Computed values

Within transition-state theory on PBEsol with r²SCAN+rVV10's prefactor, a single Ru adatom at a close-packed step of Cu(100) (remark: the same calculation in r2SCAN+rVV10 missed its lab check on barriers; the adatom is metastable, as it's lower once it enters or rearranges the surface; the prefactor is assumed, and may be tenfold off) is found to have a rate per path of descending the step by exchange (25 °C) of 1.2e+06 s⁻¹, a rate per path of descending the step by exchange (100 °C) of 2.4e+07 s⁻¹, a rate per path of descending the step by exchange (250 °C) of 7.5e+08 s⁻¹ and a rate per path of descending the step by exchange (400 °C) of 5e+09 s⁻¹.

Within HSE06, the Pt adatom defect in free-standing monolayer MoTe2 (2H phase) (remark: the same atoms are lower as another defect; such sites, shapes and spins missed their lab check) is found to have a height of the Pt atom above the sheet's outer atomic plane (charge -1) of 1.28 Å and a Bader charge of the Pt atom (charge -1) of -0.57 e.

diffusion of the Al vacancy along the coincidence interface of RhAl(110) with O-terminated α-quartz SiO2(0001) (periodic interface cell with 10:6 surface cells, 0° between the lattices, SiO2 strain 0.9% × -1.1%) was studied in r²SCAN (remark: this method missed its lab check; an idealized interface; metastable, as the host can rebuild around the defect), where its migration barrier (along [001]) equals 1.62 eV, its migration barrier (along [1-10]) equals 2.17 eV, its migration barrier in the easiest direction minus the bulk's equals -0.60 eV and its migration barrier in the easiest direction minus the bulk's, plus the segregation energy equals 0.56 eV.

Ta on B's site in Al7BN8 (Cm) (an ordered alloy) was studied in r²SCAN with HSE06 band edges (remark: the carriers may be the host's own; a charge may not be stable), where its lowest stable charge equals -1 e.